DFT results

| Formula | Space group | System | Method | Remark | Result |
|---|---|---|---|---|---|
| GeSeTe | #25 | 2D form, 5-layer-thick film | r2SCAN+rVV10 | doubtful | work function 4.64 eV |
| TaNb2P3 | Cm | neutral P interstitial, 48-atom cell | r2SCAN meta-GGA | - | largest shift of a host atom 0.302 Å |
| MnBi2S4 | I41/amd | Ge substituting for Bi, 1 in 8 | DFT (PBEsol) | - | calculated widest gap near the Fermi level 0.819 eV; calculated gap between filled and empty levels 0.000 eV |
| BaTiO3 (barium titanate) | #20 | Na_Ba defect (site 2 of 2), site fraction 1/6 | r2SCAN+D3(BJ)-ATM | - | net spin moment of the cell 1 μB; largest spin moment on one atom 0.477 μB |
| Y2Ag2SeSTe2 | #8 | - | HSE06 hybrid DFT | - | volume 26.5 Å³/atom |
| CrRh3 | #187 | (11-20) surface, 4.0 Å thick film | r2SCAN+rVV10 | doubtful: it includes the strain energy of another functional's geometry | surface energy 3.03 J/m2 |
| CaRuPb2O6 | #14 | - | HSE06 hybrid DFT | - | density of states within about 0.4 eV of the Fermi level 0.153 states/eV per atom; spin polarisation near the Fermi level 89.85 %; largest spin moment on one atom 1.546 μB |
| Sr2In3Bi2 | #12 | (110) surface, 14.2 Å thick film | optB88-vdW | doubtful: it includes the strain energy of another functional's geometry | surface energy 0.49 J/m2 |
| NbMo2ReS8 | Pmm2 | N substituting for S (next to 1 Mo and 2 Nb), 1 in 16 | r2SCAN+D3(BJ) | - | substitution energy 1.55 eV |
| Pd2Au3CuSn6 | C2/m | (110) surface, 12.3 Å film | vdW-DF3-opt2 | doubtful: it includes the strain energy of another functional's geometry | surface energy 0.97 J/m2 |
| Cd4SSe3 | #38 | - | Stillinger-Weber (force field) | - | shear modulus (Hill average) 33.47 GPa; Young's modulus (Hill average) 83.57 GPa; Poisson's ratio (Hill average) 0.248; longitudinal speed of sound in a polycrystal 4.250 km/s; transverse speed of sound in a polycrystal 2.459 km/s; elastic Debye temperature 271.1 K |
| NiTa2O6 | P42/mnm | Rh substituting for Ni, 1 in 4 | DFT (PBEsol) | - | substitution energy 0.81 eV |
| Zn2ZrGe2 | #63 | (001) surface, 7.6 Å thick film | r2SCAN+SOC | - | density of states within about 0.2 eV of the Fermi level 0.405 states/eV per atom |
| NaAlI4 | I-4 | - | HSE06 hybrid DFT | - | lattice constant a 7.216 Å; lattice constant c 11.45 Å; density 3.106 g/cm³; mean distance to the nearest neighbour 2.646 Å; shortest distance between two atoms 2.549 Å |
| rock-salt ScS | Fm-3m | Ge substituting for Sc, 1 in 16 | r2SCAN+SOC | - | density of states within about 0.4 eV of the Fermi level 0.489 states/eV per atom |
| VRh5 | Cmmm | (010) surface, 16.9 Å film | r2SCAN+SOC | - | density of states within about 0.2 eV of the Fermi level 0.884 states/eV per atom |